Computed values

compound  space group  functional  remark  result
TiCoCuAl  Pmmm  DFT (LDA)  doubtful: it includes the strain energy of another functional's geometry  E_f -0.37 eV atom⁻¹
InAl4Sb4As  Cm  DFT-HSE06  -  average nearest-neighbor distance at the 4-coordinate As site 2.519 Å